First-principles data

## NNa<sub>2</sub> (space group Fmm2)
rev-vdW-DF2 results
formation energy: -0.04 eV/atom

## AlCuGe<sub>2</sub>P<sub>4</sub> (space group I-4)
DFT (r2SCAN) results
net magnetic moment: 0.00 μB/atom